Simulation summary

[r2SCAN meta-GGA] W2MoSe6 (P3m1): Kurtz–Perry effective second-harmonic generation coefficient d_KP = 1.41 pm/V, d_max for E(2ω) ∥ E(ω) = 2.10 pm/V, Miller's rule coefficient Δ = 0.001 pm/V
[r2SCAN meta-GGA] AlYBa2S5 (Cmc21, no. 36): Kurtz–Perry effective second-harmonic generation coefficient d_KP = 2.69 pm/V, d_max for E(2ω) ∥ E(ω) = 4.33 pm/V, Miller's rule coefficient Δ = 0.047 pm/V
[r2SCAN meta-GGA] ordered ZnTe0.5Se0.5 (I-42d, no. 122): Kurtz–Perry effective second-harmonic generation coefficient d_KP = 29.9 pm/V, d_max for E(2ω) ∥ E(ω) = 40.9 pm/V, Miller's rule coefficient Δ = 0.126 pm/V
[r2SCAN meta-GGA] VTl3Se4 (I-43m, no. 217): Kurtz–Perry effective second-harmonic generation coefficient d_KP = 20.7 pm/V, d_max for E(2ω) ∥ E(ω) = 28.3 pm/V, refractive index = 2.931, Miller's rule coefficient Δ = 0.047 pm/V
[r2SCAN meta-GGA] Ga2MgTe4 (I-42m, no. 121): Kurtz–Perry effective second-harmonic generation coefficient d_KP = 56.8 pm/V, d_max for E(2ω) ∥ E(ω) = 77.7 pm/V, Miller's rule coefficient Δ = 0.163 pm/V
[r2SCAN+U] hexagonal perovskite NiBaO3: Kurtz–Perry effective second-harmonic generation coefficient d_KP = 0.00 pm/V, d_max for E(2ω) ∥ E(ω) = 0.00 pm/V
[r2SCAN meta-GGA] half-Heusler NiYSb: Kurtz–Perry effective second-harmonic generation coefficient d_KP = 167 pm/V, d_max for E(2ω) ∥ E(ω) = 229 pm/V, refractive index = 4.084, Miller's rule coefficient Δ = 0.043 pm/V
[r2SCAN meta-GGA] BaSrCu2Se2F2 (P4mm): Kurtz–Perry effective second-harmonic generation coefficient d_KP = 5.29 pm/V, d_max for E(2ω) ∥ E(ω) = 6.23 pm/V, Miller's rule coefficient Δ = 0.061 pm/V
[r2SCAN meta-GGA] ZnCu2SiTe3S (Cm, no. 8): Kurtz–Perry effective second-harmonic generation coefficient d_KP = 101 pm/V, d_max for E(2ω) ∥ E(ω) = 175 pm/V, Miller's rule coefficient Δ = 0.142 pm/V
[r2SCAN meta-GGA] K2S3 (Cmc21, no. 36): Kurtz–Perry effective second-harmonic generation coefficient d_KP = 36.0 pm/V, d_max for E(2ω) ∥ E(ω) = 58.3 pm/V, Miller's rule coefficient Δ = 1.533 pm/V
[r2SCAN meta-GGA] GaScBa2S5 (Cmc21, no. 36): Kurtz–Perry effective second-harmonic generation coefficient d_KP = 5.69 pm/V, d_max for E(2ω) ∥ E(ω) = 8.54 pm/V, Miller's rule coefficient Δ = 0.068 pm/V
[r2SCAN meta-GGA] La6MgSn2S14 (P3): Kurtz–Perry effective second-harmonic generation coefficient d_KP = 4.24 pm/V, d_max for E(2ω) ∥ E(ω) = 4.93 pm/V, Miller's rule coefficient Δ = 0.026 pm/V
[r2SCAN meta-GGA] Mg4P6N12Se (I-43m, no. 217): Kurtz–Perry effective second-harmonic generation coefficient d_KP = 2.25 pm/V, d_max for E(2ω) ∥ E(ω) = 3.08 pm/V, refractive index = 1.937, Miller's rule coefficient Δ = 0.108 pm/V
[r2SCAN meta-GGA] CdAg2SiS4 (I-42m, no. 121): Kurtz–Perry effective second-harmonic generation coefficient d_KP = 5.88 pm/V, d_max for E(2ω) ∥ E(ω) = 8.03 pm/V, Miller's rule coefficient Δ = 0.051 pm/V
[r2SCAN meta-GGA] K3NbO8 (I-42m, no. 121): Kurtz–Perry effective second-harmonic generation coefficient d_KP = 0.51 pm/V, d_max for E(2ω) ∥ E(ω) = 0.70 pm/V, Miller's rule coefficient Δ = 0.111 pm/V
[r2SCAN meta-GGA] NaCaIrH6 (F-43m): Kurtz–Perry effective second-harmonic generation coefficient d_KP = 3.84 pm/V, d_max for E(2ω) ∥ E(ω) = 5.25 pm/V, refractive index = 1.913, Miller's rule coefficient Δ = 0.204 pm/V
[r2SCAN meta-GGA] PtGeS (Pca21, no. 29): Kurtz–Perry effective second-harmonic generation coefficient d_KP = 27.8 pm/V, d_max for E(2ω) ∥ E(ω) = 60.1 pm/V, Miller's rule coefficient Δ = 0.009 pm/V
[r2SCAN meta-GGA] ordered BaZr0.5Ti0.5N2 (P4mm, no. 99): Kurtz–Perry effective second-harmonic generation coefficient d_KP = 22.8 pm/V, d_max for E(2ω) ∥ E(ω) = 27.4 pm/V, Miller's rule coefficient Δ = 0.097 pm/V
[r2SCAN meta-GGA] Au2CaF8 (I422, no. 97): Kurtz–Perry effective second-harmonic generation coefficient d_KP = 0.00 pm/V, d_max for E(2ω) ∥ E(ω) = 0.00 pm/V
[r2SCAN meta-GGA] Cd5(BO3)3Cl (Cm): Kurtz–Perry effective second-harmonic generation coefficient d_KP = 2.31 pm/V, d_max for E(2ω) ∥ E(ω) = 4.03 pm/V, Miller's rule coefficient Δ = 0.135 pm/V
[r2SCAN meta-GGA] TiAg2TeO6 (R3, no. 146): Kurtz–Perry effective second-harmonic generation coefficient d_KP = 6.11 pm/V, d_max for E(2ω) ∥ E(ω) = 8.03 pm/V, Miller's rule coefficient Δ = 0.087 pm/V
[r2SCAN meta-GGA] SnAl2Te (I-42d, no. 122): Kurtz–Perry effective second-harmonic generation coefficient d_KP = 88.2 pm/V, d_max for E(2ω) ∥ E(ω) = 121 pm/V, Miller's rule coefficient Δ = 0.079 pm/V
[r2SCAN meta-GGA] MoTe2 (P-6m2, no. 187): Kurtz–Perry effective second-harmonic generation coefficient d_KP = 5.83 pm/V, d_max for E(2ω) ∥ E(ω) = 8.44 pm/V, Miller's rule coefficient Δ = 0.002 pm/V
[r2SCAN meta-GGA] TeO2 (Fdd2, no. 43): Kurtz–Perry effective second-harmonic generation coefficient d_KP = 4.00 pm/V, d_max for E(2ω) ∥ E(ω) = 6.25 pm/V, Miller's rule coefficient Δ = 0.102 pm/V
[r2SCAN meta-GGA] Ba5As2O2 (Ima2, no. 46): Kurtz–Perry effective second-harmonic generation coefficient d_KP = 17.8 pm/V, d_max for E(2ω) ∥ E(ω) = 32.8 pm/V, Miller's rule coefficient Δ = 0.104 pm/V
[r2SCAN meta-GGA] CaSb2F12 (C2, no. 5): Kurtz–Perry effective second-harmonic generation coefficient d_KP = 0.11 pm/V, d_max for E(2ω) ∥ E(ω) = 0.16 pm/V, Miller's rule coefficient Δ = 0.088 pm/V
[r2SCAN meta-GGA] scheelite-type ReKO4: Kurtz–Perry effective second-harmonic generation coefficient d_KP = 0.00 pm/V, d_max for E(2ω) ∥ E(ω) = 0.00 pm/V
[r2SCAN meta-GGA] Pr4Na5Ge4O16F (I-4, no. 82): Kurtz–Perry effective second-harmonic generation coefficient d_KP = 0.32 pm/V, d_max for E(2ω) ∥ E(ω) = 0.44 pm/V, Miller's rule coefficient Δ = 0.030 pm/V
[r2SCAN meta-GGA] VBiBa2O6 (Cmc21, no. 36): Kurtz–Perry effective second-harmonic generation coefficient d_KP = 1.30 pm/V, d_max for E(2ω) ∥ E(ω) = 2.09 pm/V, Miller's rule coefficient Δ = 0.073 pm/V
[r2SCAN meta-GGA] CaAgScF6 (P42nm): Kurtz–Perry effective second-harmonic generation coefficient d_KP = 0.45 pm/V, d_max for E(2ω) ∥ E(ω) = 0.54 pm/V, Miller's rule coefficient Δ = 0.203 pm/V
[r2SCAN meta-GGA] BaGa4Se7 (Pc): Kurtz–Perry effective second-harmonic generation coefficient d_KP = 16.6 pm/V, d_max for E(2ω) ∥ E(ω) = 27.4 pm/V, Miller's rule coefficient Δ = 0.108 pm/V
[r2SCAN meta-GGA] ordered Cd0.875Zn0.125Te (F-43m, no. 216): Kurtz–Perry effective second-harmonic generation coefficient d_KP = 56.6 pm/V, d_max for E(2ω) ∥ E(ω) = 77.3 pm/V, refractive index = 2.749, Miller's rule coefficient Δ = 0.201 pm/V